| Crystal | Symmetry | Case | Theory | Remark | Result |
|---|---|---|---|---|---|
| carbon | Fd3̄m | As–vacancy pair, charge 0, spin 1/2, about C2h symmetry, nucleus: C with 4 C at 1.54 to 1.56 Å, 2.47 Å from the atom with the most spin, mean of 4 alike | HSE | - | isotropic ¹³C hyperfine coupling constant 6.58 MHz; anisotropic ¹³C HFC A_aniso (A∥ = A_iso + 2A_aniso) 1.80 MHz; site spin magnetisation (Voronoi-cell integration) 0.012 electrons; atomic s spin population ρs (PAW sphere) 0.001 electrons; p contribution to the site's PAW-sphere spin magnetisation 0.009 electrons |
| crystalline germanium (Fd-3m) with 6.8×10²⁰ cm⁻³ of lead impurities occupying 1.56% of the lattice sites | - | neutral dopants on a regular lattice, r2SCAN cell of the dopant-free crystal, SOC off, L valley used for the CBM | TASK on r²SCAN geometries | not checked against measurements; other states lie between the host-like edges | calculated E_LUMO − E_HOMO of the doped cell over the sampled k-points 0.645 eV |
| a-SiBCN containing 8 at.% H (Si₂₈B₂₄N₅₄C₈H₁₀ cell) | - | one Ar atom, energetically preferred site in one glass model, centered 3.02 Å from the nearest atom of the unperturbed network, closest approach Ar–H at 3.02 Å | rev-vdW-DF2 on r²SCAN+rVV10 geometries | not checked against measurements; the glass is a bond-switching model | incorporation energy relative to the isolated gas species (negative if bound) -0.34 eV |
| titanium disilicide | Fddd | Cl bound to the Si vacancy, Cl coordination: 5 Ti + 9 Si, incl. E_f of the Si vacancy, μ_Cl from Cl₂(g), μ_Si from elemental Si | PBEsol on rescaled r²SCAN geometries | not checked against measurements | energy of solution ΔE_sol (ZPE not included) 1.08 eV; solution energy E_sol with r²SCAN ZPE 1.11 eV |
| InAs (F-43m) with Be on 3.7% of the In sites (6.6×10²⁰ cm⁻³) | - | periodic array of neutral dopants, at the undoped r2SCAN+rVV10 lattice, no spin-orbit coupling | LAK on r²SCAN geometries | not checked against measurements | Fermi energy measured down from the top of the valence band in the dopant-free host with as many holes and a uniform neutralizing background 0.195 eV |
| diamond cubic elemental silicon | - | substitutional Sb neighboring C in an interstitial position, charge 0, spin 1/2, about Cs symmetry, nucleus: C with 3 Si at 1.77 to 1.80 Å, part of the defect, 1.77 Å from the atom with the most spin | DD-PBE0 on HSE06 geometries | rough, as it's sensitive to the k-mesh | isotropic ¹³C hyperfine coupling constant 1.50 MHz; anisotropic ¹³C HFC A_aniso (A∥ = A_iso + 2A_aniso) 1.47 MHz |
| reduced-density amorphous InGaZnO₄ (ρ = 5.24 g cm⁻³) | - | O atom (neighbours Ga at 1.79 Å (which has 4 O), Ga at 1.82 Å (3 O), Zn at 1.96 Å (4 O); 2.84 Å from the defect) at an O vacancy (charge +1; the missing O was bonded to 1 Ga and 2 Zn; nearest metals Ga at 1.9 Å, Zn at 2.3 Å, Zn at 2.3 Å, Zn at 3.1 Å and In at 3.7 Å) | r²SCAN | a learned potential made the glass; this form is never the stable one in HSE06 | s contribution to the local spin moment in the PAW sphere 0.007 electrons; p spin population ρp inside the atom's PAW sphere 0.048 electrons |
| rutile TiO2 with 1 Zn for Ti and 1 W for Ti in 8 formula units | - | lowest arrangement found, stress-free, space group P1 | GGA-PBEsol | not checked against measurements; functionals give different space groups | lowest Γ-point optical phonon frequency (24-atom cell, no LO-TO splitting) 19 1/cm; highest optical phonon frequency at q = 0 (24-atom cell, no non-analytical correction) 879 1/cm |
| 3C-SiC | F-43m | Ca on Si's site, charge -1, 1 unpaired electron | r²SCAN + T-matrix | not checked against measurements; the defect's scattering is probably a little low; a weak resonance can come from the cell's size; leaves out scattering by the defect's spin or reorientation | resonance frequency for phonon scattering 4.9 THz |
| amorphous 10:1:1 indium-gallium-zinc oxide | - | O atom (bonded to 4 In; 3.11 Å from the defect) at an O vacancy holding two H (charge +2; as one H on metal and a hydroxyl; the missing O was bonded to 3 In; nearest metals In at 1.8 Å, In at 2.3 Å, In at 2.3 Å, In at 3.2 Å and In at 3.6 Å) | HSE06 on r²SCAN geometries | such values missed their lab check; a learned potential made the glass | ¹⁷O quadrupole coupling constant (C_Q) -1.26 MHz |
| amorphous SiO₂ with 4.1 OH per 100 Å² of surface | - | reaction O-H* + Hf(NMe2)4 → O-Hf(NMe2)3* + HNMe2 (Hf(NMe2)4 = tetrakis(dimethylamido)hafnium) at a full inhibitor layer of pivalic acid (bound by tBuCOOH + OH* → C5H9O2* + H2O; 2.8 per nm²), cell footprint 1.45 nm², gas pressure set to 10 Pa | transition-state theory on HSE06-D3(BJ)//r²SCAN+rVV10 | not checked against measurements; an unconfirmed saddle; one patch of a glass that a learned potential made; the slab has a lower form; with estimated vibrations | Arrhenius activation energy Ea with the adsorbed state as initial state, T = 250 °C 0.65 eV; base-10 logarithm of the unimolecular rate constant from the adsorbed state in s⁻¹ at 250 °C 1.5; log kb (base 10, backward reaction, s⁻¹) at 250 °C 10.0; log10 of the fraction of impinging molecules that react at 250 °C -11.4 |
| Mo(110) with 0.9 Br per nm² on its terrace | - | etch step *MoBr2 + *Br → MoBr3(g) (the Mo is an adatom, and takes Br from the terrace), 1.12 nm² cell | RPBE//r²SCAN+rVV10 | not checked against measurements; a higher saddle may lie on the way; other bonds change too; the saddle may be that of another motion | kinetic barrier 0.68 eV; Ea,rev (from the adsorbed products) 0.10 eV |
| theta-aluminum(III) oxide | - | Al vacancy, charge 0, spin 3/2, on the Al site with 4 O at a mean 1.77 Å, about C2 symmetry, nucleus: O with 2 Al at 1.90 Å, with the most spin, mean of 2 alike | r²SCAN on HSE06 geometries | the ground state is unsure | ¹⁷O quadrupole coupling constant -14.9 MHz; site spin magnetisation (Voronoi-cell integration) 0.868 electrons |
| gaseous CoCl2(py) | - | py: pyridine | PBE0-D3(BJ) | - | BS-doublet energy relative to the quartet state 81.3 kJ/mol |
| Ru adatom on pseudomorphic 2 ML Cu/Co(0001) | - | - | transition-state theory on r²SCAN+rVV10 with RPBE's prefactor | not checked against measurements; the added element's arrangement is assumed; only a scale, as the barrier is under 3 kT | hop frequency per pathway in the easiest direction at 25 °C 5.7e+11 s⁻¹; hop frequency per pathway in the easiest direction at 100 °C 7.2e+11 s⁻¹; hop frequency per pathway in the easiest direction at 250 °C 9.4e+11 s⁻¹; hop frequency per pathway in the easiest direction at 400 °C 1.1e+12 s⁻¹ |
| Cl at the coincidence interface of Mo(110) with O-terminated α-quartz SiO2(0001) | - | one solute atom per 1.19 nm², matched at 17:6 surface cells, rotated by 4.7°, SiO2 strained by -0.9% and -4.3% | RPBE | not checked against measurements; an idealized interface, with no sites tried inside the SiO2; the partner has distorted | E_seg,min (from a bulk Mo substitutional site, negative if bound) -3.75 eV |